Simulation summary

Crystal	Space group	System	Method	Remark	Result
In2Si2O7	Fd-3m	Cr substituting for Si, 1 in 8	TASK	-	net spin moment of the cell 2 μB; largest spin moment on one atom 2.152 μB
ordered Cs0.5Rb0.5S	Imm2, orthorhombic	neutral point defect V_Cs, calculated in a cell of 32 atoms	PBEsol	doubtful: the moment doesn't fit the electron count, so bands are partly filled on this k-mesh	net spin moment of the cell 0.695 μB; largest spin moment on one atom 0.054 μB
FKNb2O6Sr	Immm, orthorhombic	point defect Hf_Nb, 1 out of 8	r2SCAN	doubtful: the moment doesn't fit the electron count, so bands are partly filled on this k-mesh	net spin moment of the cell 0.551 μB; largest spin moment on one atom 0.251 μB
Pt3Te8V	P-3m1, trigonal	neutral point defect v_Pt (site 2 of 2), calculated in a cell of 36 atoms	HSE06+D3(BJ)	-	net spin moment of the cell 5.473 μB; largest spin moment on one atom 2.138 μB
ZnAl2O4 spinel	Fd-3m	Ru substituting for Zn, 1 in 4	PBEsol	-	net spin moment of the cell 4 μB; largest spin moment on one atom 2.515 μB
ordered Cd0.75Hg0.25Se	Pm, monoclinic	neutral point defect V_Hg, calculated in a cell of 32 atoms	PBEsol	doubtful: the moment doesn't fit the electron count, so bands are partly filled on this k-mesh	net spin moment of the cell 1.001 μB; largest spin moment on one atom 0.133 μB
FO2Ta	Imma, orthorhombic	neutral point defect V_Ta, calculated in a cell of 32 atoms	LDA	doubtful: the moment doesn't fit the electron count, so bands are partly filled on this k-mesh	net spin moment of the cell 2.627 μB; largest spin moment on one atom 0.571 μB
BaNiO3	P63mc	P substituting for Ni, 25% P	PBEsol+U	-	net spin moment of the cell 1.001 μB; largest spin moment on one atom 1.242 μB
Al3AsP2	P-4m2, tetragonal	point defect Pb_Al (site 4 of 4), 1 out of 24	r2SCAN	doubtful	net spin moment of the cell 0.110 μB; largest spin moment on one atom 0.014 μB
AlO6Sc2V	R3, rhombohedral	point defect N_O (site 2 of 2), doped with 16.7% nitrogen	r2SCAN-L	-	net spin moment of the cell 1 μB; largest spin moment on one atom 0.975 μB
InAlN2	Pmn21	neutral In vacancy (site 2 of 2), 32-atom cell	r2SCAN	-	net spin moment of the cell 3 μB; largest spin moment on one atom 0.576 μB
Ga6AlP3As4	Imm2	neutral Al-on-P antisite (site 3 of 3), 28-atom cell	r2SCAN	doubtful	net spin moment of the cell 0.469 μB; largest spin moment on one atom 0.081 μB
Ba3NiO4	R-3c	Se substituting for Ni, 1 in 4	r2SCAN	-	net spin moment of the cell 6 μB; largest spin moment on one atom 1.405 μB
Bi3STe2	P-3m1, trigonal	point defect Cr_Bi (next to 3 Bi), 1 out of 18	r2SCAN+D3(BJ)	doubtful: the moment doesn't fit the electron count, so bands are partly filled on this k-mesh	net spin moment of the cell 3.444 μB; largest spin moment on one atom 3.941 μB
NiO2Te	R-3m, rhombohedral	neutral point defect Te_Ni, calculated in a cell of 32 atoms	HSE06	doubtful	net spin moment of the cell 1.333 μB
K4N6O12Ru	R-3, rhombohedral	neutral point defect V_K (site 1 of 2), calculated in a cell of 46 atoms	PBEsol	doubtful	net spin moment of the cell 0.324 μB; largest spin moment on one atom 0.188 μB
ordered KLiS0.5Se0.5	P4mm, tetragonal	neutral point defect V_Li, calculated in a cell of 24 atoms	PBEsol	-	net spin moment of the cell 0.995 μB; largest spin moment on one atom 0.174 μB
ordered Cd0.25Zn0.75O	Pmn2_1, orthorhombic	point defect Cu_Cd, 1 out of 4	LDA	-	net spin moment of the cell 1 μB; largest spin moment on one atom 0.529 μB
cubic O2Zn	-	point defect Zr_Zn, 1 out of 16	r2SCAN	-	net spin moment of the cell 2 μB; largest spin moment on one atom 0.178 μB
palmierite-type Ba3Nb2O8	-	point defect Sc_Nb, 1 out of 4	BEEF-vdW	-	net spin moment of the cell 2 μB; largest spin moment on one atom 0.424 μB
Sr3TiO5	I4/mcm	Rb substituting for Sr (10-fold site), 1 in 12	r2SCAN	-	net spin moment of the cell 1 μB; largest spin moment on one atom 0.274 μB
I6Na2SnSr	R3, rhombohedral	neutral point defect V_Sr, calculated in a cell of 40 atoms	AM05	-	net spin moment of the cell 2 μB; largest spin moment on one atom 0.122 μB
Li2MnSnSe4	I-4	Ag substituting for Mn, 1 in 4	BEEF-vdW	doubtful: the moment doesn't fit the electron count, so bands are partly filled on this k-mesh	net spin moment of the cell 4.574 μB; largest spin moment on one atom 4.229 μB
Cm3CdO4	R-3m, rhombohedral	neutral point defect V_Cd, calculated in a cell of 32 atoms	PBEsol	-	net spin moment of the cell 0.185 μB; largest spin moment on one atom 6.289 μB